[PBE+D3(BJ)] InGa3Te2Se2 in P3m1: theoretical largest energy gap near the Fermi level = 0.329 eV, theoretical energy separation between the highest filled and lowest empty states = 0.329 eV
[r²SCAN] theta-tantalum(III) nitride, (11-20) surface, 7.4-Å-thick slab: surface energy σ = 3.46 J/m^2
[vdW-DF-C09] HfNb2CN2 in P-3m1, (10-10) surface, 8.2 Å film: E_vac − EF = 3.87 eV
[SevenNet-0 (machine-learned potential)] SiGeN2O in #4: shear modulus (VRH average) = 68.08 GPa, E_VRH = 165.3 GPa, ΔH_mix relative to Si2N2O (Cmc21) and Ge2N2O (Cmc21) = 2.515 meV atom⁻¹, Poisson's ratio (Voigt–Reuss–Hill average) = 0.214, isotropic aggregate VP = 7.172 km s⁻¹, speed of sound (shear waves, polycrystal) = 4.325 km s⁻¹
[PBE] HfZrSi2 in P21/m: minimum interatomic distance = 2.476 Å
[vdW-DF-C09] half-Heusler LuAuSn, (110) surface, 9.4-Å-thick slab: electronic density of states near the Fermi level (within about 0.2 eV) = 0.443 states/eV per atom
[PBEsol] NbMoN2 in #164, W replacing Mo, substitution level 1/8: electronic density of states near the Fermi level (within about 0.4 eV) = 0.441 states/eV per atom
[PBEsol] ferroelectric lithium metatantalate, neutral vacancy on the Ta sublattice, 40 atoms/cell: net μ_spin per cell = 4.999 Bohr magnetons, largest on-site spin moment = 0.822 Bohr magnetons
[PBE+D3(BJ)] Sr2MgH6 in #164, (10-10) surface, 18.7-Å-thick slab (remark: doubtful: it includes the strain energy of another functional's geometry): surface energy σ = 0.90 J/m^2
[PBE] GaTa4Se8 in #216, (001) surface, 15.5-Å-thick slab (remark: doubtful: it includes the strain energy of another functional's geometry): surface energy σ = 0.26 J/m^2
[r²SCAN] β-lanthanum metal, (001) surface, 10.3-Å-thick slab (remark: doubtful): electronic density of states near the Fermi level (within about 0.2 eV) = 1.902 states/eV per atom
[EAM (force field)] metallic silver in #166, (11-20) surface, 8.6-Å-thick slab: surface energy σ = 1.08 J/m^2 [observed: Ag (Fm-3m): mean surface energy 1.13 J/m² (solid-vapor)]
[PBE] Eu2STe in #123: a = 4.397 Å, cell parameter along the c axis = 6.232 Å, volumetric mass density = 6.389 g/cm3, ⟨dNN⟩ = 3.109 Å, minimum interatomic distance = 3.109 Å
[PBEsol] TaNO in C2/m, (001) surface, 6.4 Å film: ionization potential = 6.06 eV
[rSCAN] CuTeBr in #70, two-dimensional crystal, 2 layers thick: theoretical Eg^dir = 1.153 eV [observed: bulk CuTeBr (I41/amd): optical gap 1.4 eV (single crystal, 298 K, spectral reflectance)]
[rev-vdW-DF2] α-SnSe in Pnma, sheet, 3 layers (remark: doubtful): harmonic mean of the directional hole effective masses = 0.214 m₀